{"compound": "YBiOS2", "space_group": "P4/nmm", "method": "the study of doping limits (r2SCAN+rVV10, against HSE06's band edges)", "Fermi-level limit for hole doping, measured upward from the top of the valence band [eV]": 0.00, "n-type doping limit (E_CBM − E_F) [eV]": -0.26}
{"compound": "Ba6SrCuSn8O24", "space_group": "Amm2", "method": "GGA-PBEsol", "remark": "the magnetic order is undecided", "magnetization M [μB/atom]": 0.03}
{"compound": "Al13TiO7N9", "space_group": "Pm", "method": "HSE06", "calculated band gap [eV]": 1.21}
{"compound": "MgMnO3(01-12) surface", "space_group": "R3c", "method": "r²SCAN", "remark": "may be polar", "surface energy γ [J/m²]": 1.60}